{"compound": "monoclinic Ge6Mo9W", "space_group": "C2", "system": "neutral interstitial N, supercell of 32 atoms", "method": "BEEF-vdW", "density of states within about 0.4 eV of the Fermi level [states/eV per atom]": 0.716}
{"compound": "tetragonal As4CaCo4La", "space_group": "P4/mmm", "method": "PET-OMat-S (machine-learned potential)", "remark": "without LO-TO splitting", "highest zone-center phonon frequency [cm⁻¹]": 265}
{"compound": "monoclinic Cr2Si3Sn", "space_group": "C2", "method": "PBEsol+DMFT", "largest lasting moment of a d shell in the paramagnet [μB]": 0.120, "largest instantaneous moment of a d shell [μB]": 1.922}
{"compound": "FeSi-type AlPd", "system": "Au-on-Pd substitution, 1 in every 16 substituted", "method": "LDA", "density of states within about 0.4 eV of the Fermi level [states/eV per atom]": 0.216}
{"compound": "tetragonal Ga3Ti5", "space_group": "I4/mcm", "method": "HISS", "density of states within about 0.4 eV of the Fermi level [states/eV per atom]": 0.372, "spin polarisation near the Fermi level [%]": 17.39, "largest spin moment on one atom [μB]": 0.777}
{"compound": "AlAsSSi", "system": "In-on-Al substitution in a sheet, 1 in every 12 substituted", "method": "HSE06", "lattice constant a [Å]": 3.649, "height between the outermost atoms [Å]": 4.674, "mean distance from the doped site to its 4 nearest neighbours [Å]": 2.544, "change in area per atom [%]": 0.570}
{"compound": "monoclinic Ge2Si9Sn", "space_group": "Cm", "system": "neutral interstitial Sn, supercell of 36 atoms", "method": "r²SCAN", "largest shift of a host atom [Å]": 1.562}
{"compound": "monoclinic Hg2Se5Zn3", "space_group": "Cm", "system": "neutral Se on the Hg site (site 2 of 2), 30-atom simulation cell, with respect to the elemental phases", "method": "SG4", "remark": "doubtful: it includes the strain energy of another functional's geometry", "formation energy [eV]": 1.45}
{"compound": "Zr2PdCu3In2", "space_group": "P-4m2", "system": "Ag substituting for In, 1 in 8", "method": "HSE06", "substitution energy [eV]": 0.99}
{"compound": "monoclinic Ca5O6Sr", "space_group": "C2/m", "method": "HSE06", "shortest distance between two atoms [Å]": 2.357}
{"compound": "HfSnS4", "space_group": "P3m1", "system": "Lu substituting for Hf (site 1 of 2), 1 in 6", "method": "r2SCAN+rVV10", "theoretical widest gap near the Fermi level [eV]": 0.856, "theoretical gap between filled and empty levels [eV]": 0.000}
{"compound": "orthorhombic Sc5Te2", "space_group": "Cmcm", "method": "r2SCAN+SOC", "density of states within about 0.4 eV of the Fermi level [states/eV per atom]": 0.965}
{"compound": "orthorhombic AgGaMg2S2Se2", "space_group": "Fmm2", "method": "HSE06", "median energy of the optical transitions [eV]": 7.279, "energy of mixing from Mg2AgGaS4 and Mg2AgGaSe4 in the I-42m structure [meV/atom]": 6.206}
{"compound": "rhombohedral CaF2Sr", "space_group": "R-3m", "system": "(11-20) facet, 12.3-Å-thick slab", "method": "r2SCAN+SOC", "work function [eV]": 2.36}
{"compound": "tetragonal CrRuTa6", "space_group": "I4/mmm", "system": "(100) facet, 4.5-Å-thick slab", "method": "PBEsol", "work function [eV]": 4.59}
{"compound": "tetragonal Cr2Ni9Sn", "space_group": "P4/mmm", "method": "PBEsol", "density of states within about 0.4 eV of the Fermi level [states/eV per atom]": 1.109, "spin polarisation near the Fermi level [%]": 50.69, "largest spin moment on one atom [μB]": 1.867}